With r2SCAN+rVV10, we obtain for the reaction Si3H8(g) → SiH(SiH3)2* + H* (dissociative adsorption) at the two atoms of the upper terrace's last dimer (bare Si and bare Si) on clean Si(001)-2×1 with rebonded SB steps (4.73 nm² cell) (remark: not checked against measurements; the steps were kept buckled, though a level form with spins is lower in some methods) a ΔE_ads before reaction (negative if bound) of -0.87 eV and a reaction energy relative to the separated reactants of -2.47 eV.